Calculated properties

At the r2SCAN level, the (100) surface of half-Heusler MgPdSb (F-43m) (ending in MgSb over Pd) shows a work function φ of 4.15 eV.
At the r2SCAN+rVV10 level, a (10-110)-oriented S$_2$TbTl surface (R-3m, rhombohedral) (S termination above TlTb) shows a surface energy per unit area of 0.54 J/m^2.